DFT results

According to HSEsol, double perovskite tricalcium tungstate has a net magnetic moment μ of 0.00 μ_B/atom.
According to HSE06 hybrid DFT, rhombohedral Sr7CdAl12O24Se2 (R3m) has a calculated Eg of 3.89 eV.
At the r2SCAN meta-GGA level, monoclinic Pd4AgAl (C2/m) shows a shear modulus of 43 GPa and a Young's modulus (Y) of 118 GPa.
According to a search for surface states (r²SCAN), huntite-type terbium gallium borate (remark: 4f levels left out) has a calculated in-gap extent of unoccupied surface states below the bulk CBM of 0.67 eV, a calculated extent of occupied surface states into the band gap of 0.88 eV and a calculated combined extension of occupied and unoccupied surface states into the gap of 1.55 eV.